DFT results

HSE06 predicts that an As_{Si} center in beta-silicon nitride (charge -3, As relaxed off the site, like an interstitial beside a vacancy) has a minimum arsenic–nitrogen separation within the combined coordination environment of As and its starting site of 1.93 Å, a radial force constant for the shortest As–N contact (counting N atoms neighbouring As or its unrelaxed site) of 13.2 eV/Å², a 2nd shortest As–N distance, counting neighbors of As and of its unrelaxed position of 1.95 Å, a longitudinal force constant between As and the 2nd nearest of the N atoms neighboring it or its starting site of 8.6 eV/Å², a minimum arsenic–silicon separation within the combined coordination environment of As and its starting site of 2.43 Å and a radial force constant for the shortest As–Si contact (counting Si atoms neighbouring As or its unrelaxed site) of 3.3 eV/Å².